Compound	Space group	Theory	Remark	Formation enthalpy [eV per atom]
orthorhombic LaYAl2O6	Imm2	PBEsol	-	-3.46
CuPt-ordered Ga2AsSb	R3m	PBE	doubtful: it includes the strain energy of another functional's geometry	-0.22
Ni2VSb	Fm-3m	r2SCAN	doubtful: it includes the strain energy of another functional's geometry	-0.09
orthorhombic ZnSn3O4	Pmm2	r2SCAN	doubtful: it includes the strain energy of another functional's geometry	-1.31
In2GeSiO7	Cm	PBE	doubtful: it includes the strain energy of another functional's geometry	-1.87
orthorhombic PbZrCl6	Pmma	r2SCAN	doubtful: it includes the strain energy of another functional's geometry	-1.50
orthorhombic FePt2Ni9	Cmmm	PET-OMat-S (machine-learned potential)	-	-0.07
cubic BaCaYSbO6	F-43m	LDA	doubtful: it includes the strain energy of another functional's geometry	-2.98
GaInAsSb	P3m1	rSCAN	doubtful: it includes the strain energy of another functional's geometry	-0.31
orthorhombic Ti2TaHfSi4	Pmmm	PBE	-	-0.43
As4O3S3	C2	PBE+D3	-	-0.57
cubic Pb2SnZrO6	Fm-3m	r2SCAN+rVV10	-	-2.20
MnFe2Pt4Ni5	Pmm2	MACE-MPA-0 (machine-learned potential)	-	-0.21
AlBN2	P-6m2	LDA	-	-0.66
Nb3C2	P63/mmc	r2SCAN	-	-0.48
trigonal ZrTaN2	P-3m1	PET-OMat-S (machine-learned potential)	-	-1.18
tetragonal SrAu2Se4	I4_1/a	LDA	-	-0.62
SrNiCr3O8	R-3m	PBE+U	-	-2.10
tetragonal AgBiO2	P4mm	LDA	-	-0.82
monoclinic In3Ga2AlP6	Cm	PBE+D3	doubtful: it includes the strain energy of another functional's geometry	-0.35
trigonal TaMoCN	P3m1	r2SCAN	-	-0.52
rhombohedral B2Al3As3Sb2	R3m	MACE-MPA-0 (machine-learned potential)	-	0.02
rhombohedral Na2Ca6BiSbO12	R-3	SevenNet-l3i5 (machine-learned potential)	-	-2.26
rhombohedral Ga7AlSb2As6	R3	PET-OMAD-S (machine-learned potential)	-	-0.16